First-principles data

[r²SCAN + T-matrix and Boltzmann transport] cubic diamond (carbon), substitutional As, charge state +1, free-carrier scattering neglected, defect concentration 1 × 10²⁰ cm⁻³, T = 300 K, RTA (remark: this method missed its lab check on dopants that give free carriers): phonon frequency at 50% thermal conductivity accumulation = 7.1 THz, phonon mean free path ℓ at which the normalised accumulated κ is 50% = 220 nm
[r²SCAN + T-matrix and Boltzmann transport] 3C-silicon carbide, interstitial H atom, charge state +1, free-carrier scattering neglected, defect concentration 1 × 10²⁰ cm⁻³, T = 300 K, RTA (remark: this method missed its lab check on dopants that give free carriers; the defect's scattering is probably a little low; rough, as an atom is too loosely held to be harmonic; its structure depends on the supercell's size): phonon frequency at 50% thermal conductivity accumulation = 7.2 THz, phonon mean free path ℓ at which the normalised accumulated κ is 50% = 110 nm